First-principles data

rutile tin(IV) oxide (P4$_{2}$/mnm, #136), Cr incorporated on the Sn sublattice, charge +2, spin 1, about C2v symmetry, nucleus: O with 1 Cr at 1.88 Å and 2 Sn at 2.13 to 2.16 Å, 1.88 Å from the atom with the most spin, mean of 4 alike by r2SCAN on HSE06 geometries (remark: the sign means little, as η is near 1) => ¹⁷O quadrupole coupling constant 3.68 MHz
hafnium(IV) silicate (HfSiO$_{4}$) (I4$_{1}$/amd, #141), P incorporated on the Si sublattice paired with F incorporated on the O sublattice, charge +1, spin 1/2, about Cs symmetry, nucleus: O with 1 P at 1.54 Å and 2 Hf at 2.26 Å, 1.54 Å from the atom with the most spin by r2SCAN on HSE06 geometries (remark: this charge is never the stable one) => ¹⁷O quadrupole coupling constant -5.12 MHz, spin-up minus spin-down electron count in the atom's Voronoi cell 0.083 electrons
monoclinic hafnium dioxide (P2$_{1}$/c, #14), Nb incorporated on the Hf sublattice paired with C incorporated on the O sublattice, charge +2, spin 1/2, on the O site with 3 Hf at a mean 2.08 Å, about C1 symmetry, nucleus: O with 1 Nb at 2.13 Å and 3 Hf at 2.13 to 2.33 Å, 2.76 Å from the atom with the most spin by r2SCAN on HSE06 geometries => ¹⁷O quadrupole coupling constant 1.19 MHz, spin-up minus spin-down electron count in the atom's Voronoi cell 0.017 electrons
ordered Hf$_{0.5}$Zr$_{0.5}$O$_{2}$ (Pc, #7), missing O atom paired with Sr incorporated on the Hf sublattice, polar orthorhombic phase, Hf and Zr in alternate (001) planes, charge +1, spin 1/2, on the O site with 2 Hf and 1 Zr at a mean 2.11 Å, about C1 symmetry, nucleus: O with 2 Zr at 2.07 to 2.09 Å, 1 O at 2.20 Å, 1 Sr at 2.65 Å and 1 Hf at 2.83 Å, with the most spin by r2SCAN on HSE06 geometries (remark: this charge is never the stable one) => ¹⁷O quadrupole coupling constant -7.62 MHz, spin-up minus spin-down electron count in the atom's Voronoi cell 0.461 electrons
beta-gallia, Li incorporated on the Ga sublattice, charge +1, spin 3/2, on the Ga site with 4 O at a mean 1.84 Å, about Cs symmetry, nucleus: O with 3 Ga at 1.85 to 2.01 Å, 4.91 Å from the atom with the most spin, mean of 2 alike by r2SCAN on HSE06 geometries (remark: the ground state is unsure) => ¹⁷O quadrupole coupling constant 2.46 MHz, spin-up minus spin-down electron count in the atom's Voronoi cell 0.175 electrons
monoclinic zirconium oxide (P2$_{1}$/c, #14), Mg incorporated on the Zr sublattice paired with Cl incorporated on the O sublattice, charge 0, spin 1/2, on the O site with 3 Zr at a mean 2.09 Å, about C1 symmetry, nucleus: O with 3 Zr at 2.06 to 2.17 Å, 2.56 Å from the atom with the most spin by r2SCAN on HSE06 geometries (remark: this charge is never the stable one; the sign means little, as η is near 1) => ¹⁷O quadrupole coupling constant 1.19 MHz
zirconium(IV) silicate (ZrSiO$_{4}$) (I4$_{1}$/amd, #141), F incorporated on the O sublattice paired with Al incorporated on the Si sublattice, charge -1, spin 1/2, about Cs symmetry, nucleus: O with 1 Si at 1.61 Å and 2 Zr at 2.16 to 2.19 Å, 2.16 Å from the atom with the most spin by PBEsol on HSE06 geometries (remark: the sign means little, as η is near 1) => ¹⁷O quadrupole coupling constant -2.51 MHz
alpha-aluminium oxide (R$\bar{3}$c, #167), missing Al atom paired with C incorporated on the Al sublattice, charge +2, spin 2, about C1 symmetry, nucleus: O with 3 Al at 1.87 to 1.94 Å, 9.35 Å from the atom with the most spin, mean of 2 alike by r2SCAN on HSE06 geometries (remark: the ground state is unsure) => ¹⁷O quadrupole coupling constant -11.2 MHz, spin-up minus spin-down electron count in the atom's Voronoi cell 0.686 electrons
bixbyite indium sesquioxide, Os incorporated on the In sublattice, charge +2, spin 3/2, on the In site with 6 O at a mean 2.18 Å, about S6 symmetry, nucleus: O with 4 In at 2.16 to 2.21 Å, 4.49 Å from the atom with the most spin, mean of 6 alike by r2SCAN on HSE06 geometries => ¹⁷O quadrupole coupling constant 0.94 MHz, spin-up minus spin-down electron count in the atom's Voronoi cell 0.004 electrons
α-quartz SiO2 (P3221), Hf on Si's site next to Hf on Si's site, charge -1, spin 1/2, about C1 symmetry, nucleus: O with 2 Si at 1.61 to 1.62 Å, 3.57 Å from the atom with the most spin by r2SCAN on HSE06 geometries => ¹⁷O quadrupole coupling constant -5.01 MHz, spin-up minus spin-down electron count in the atom's Voronoi cell 0.031 electrons
MgO (Fm-3m), Ga on Mg's site next to N on O's site, charge -1, spin 1/2, about C4v symmetry, nucleus: O with 5 Mg at 1.97 to 2.08 Å, 2.49 Å from the atom with the most spin by r2SCAN on HSE06 geometries (remark: this charge is never the stable one) => ¹⁷O quadrupole coupling constant 0.58 MHz, spin-up minus spin-down electron count in the atom's Voronoi cell 0.109 electrons